Simulation summary

TiVW2N2 [Imm2], (100) face, d_slab = 6.3 Å / GGA-PBE / avg. NN distance rNN 2.037 angstrom / slab thickness d between the centres of the outermost atoms 4.626 angstrom / minimum interatomic distance 1.928 angstrom
In2TeSe [P3m1], two-dimensional crystal, layer count 3 / r2SCAN+D3(BJ) / avg. NN distance rNN 2.742 angstrom / thickness between the outermost atoms 22.73 angstrom / average interlayer spacing 8.652 angstrom
lithium gallium diselenide (LiGaSe2) [R3m], (11-20) face, d_slab = 4.1 Å / GGA-PBE / avg. NN distance rNN 2.368 angstrom / slab thickness d between the centres of the outermost atoms 2.819 angstrom / minimum interatomic distance 2.299 angstrom
magnesium metasilicate (MgSiO3) [Pnma], (001) face, d_slab = 4.8 Å / GGA-PBE / avg. NN distance rNN 1.783 angstrom / slab thickness d between the centres of the outermost atoms 4.110 angstrom / minimum interatomic distance 1.661 angstrom
AuCoAs2 [P-3m1], (10-10) face, d_slab = 10.0 Å / GGA-PBE / avg. NN distance rNN 2.424 angstrom / slab thickness d between the centres of the outermost atoms 8.497 angstrom / minimum interatomic distance 2.312 angstrom
AuGa, thin (001)-oriented layer, approx. thickness 13 Å, Zn instead of the outermost Ga / GGA-PBEsol / avg. NN distance rNN 2.580 angstrom / thickness between the outermost atoms 10.97 angstrom / shortest interatomic distance between a substituted site and the remainder of the film 2.547 angstrom
CoFe, (001) film, about 8 Å thick ({110} on the underlying cubic axes), with Ru for the outermost Fe / GGA-PBEsol / avg. NN distance rNN 2.404 angstrom / thickness between the outermost atoms 6.186 angstrom / shortest interatomic distance between a substituted site and the remainder of the film 2.536 angstrom
hexagonal gallium monotelluride, two-dimensional crystal, layer count 2 / PBE+D3(BJ) / avg. NN distance rNN 2.562 angstrom / thickness between the outermost atoms 13.38 angstrom / average interlayer spacing 8.371 angstrom
D022 VPd3 [I4/mmm], (100) face, d_slab = 5.7 Å / GGA-PBEsol / avg. NN distance rNN 2.640 angstrom / slab thickness d between the centres of the outermost atoms 3.874 angstrom / minimum interatomic distance 2.605 angstrom
Ta2CAl [R-3m], (11-20) face, d_slab = 7.7 Å / GGA-PBEsol / avg. NN distance rNN 2.290 angstrom / slab thickness d between the centres of the outermost atoms 6.182 angstrom / minimum interatomic distance 2.075 angstrom
InAl2Sb3 [P3m1], (11-20) face, d_slab = 6.7 Å / GGA-PBE / avg. NN distance rNN 2.718 angstrom / slab thickness d between the centres of the outermost atoms 5.301 angstrom / minimum interatomic distance 2.674 angstrom
SrCaTe2 [P4/mmm], (110) face, d_slab = 12.9 Å / r²SCAN / avg. NN distance rNN 3.215 angstrom / slab thickness d between the centres of the outermost atoms 10.13 angstrom / minimum interatomic distance 3.116 angstrom